Simulation summary

- gaseous Os(OH)3⁻, singlet, anion of: trihydroxoosmium: PBE0-D3(BJ)//ωB97X-D3(BJ) (remark: a ground state's spin is unsure) electronic energy of the triplet relative to the singlet 0.18 eV, electronic energy of the quintet relative to the singlet 0.39 eV
- gaseous NbF4⁻, singlet, anion of: niobium tetrafluoride: ωB97M-V//ωB97X-D3(BJ) electronic energy of the triplet relative to the singlet 0.41 eV
- gaseous Se(NH2)⁺, singlet, cation of: amidoselenium: ωB97M-V//ωB97X-D3(BJ) (remark: spin-contaminated) electronic energy of the triplet relative to the singlet 0.21 eV
- gaseous ZrCl(OH)2⁻, singlet, anion of: chlorodihydroxozirconium: r2SCAN-D4//ωB97X-D3(BJ) electronic energy of the triplet relative to the singlet 0.36 eV
- gaseous LaCl2⁻, singlet, anion of: lanthanum dichloride: B2GP-PLYP-D3(BJ)//ωB97X-D3(BJ) electronic energy of the triplet relative to the singlet 0.32 eV
- gaseous Ti(OEt)3⁻, singlet, anion of: triethoxotitanium: B2GP-PLYP-D3(BJ)//ωB97X-D3(BJ) electronic energy of the triplet relative to the singlet 0.31 eV
- gaseous HfCp⁺, singlet, cation of: (cyclopentadienyl)hafnium: r2SCAN-D4//ωB97X-D3(BJ) (remark: a ground state's spin is unsure) electronic energy of the triplet relative to the singlet -0.08 eV
- gaseous Cu(NMe2)2⁺, singlet, cation of: bis(dimethylamido)copper: r2SCAN-D4//ωB97X-D3(BJ) (remark: a ground state's spin is unsure) electronic energy of the triplet relative to the singlet 0.08 eV